Within rev-vdW-DF2, 1,2,4-triazole adsorbed on bare Mo(110) (coverage 0.89 per nm², intact) is found to have a shortest N(adsorbate)-Mo(surface) bond length of 2.12 Å.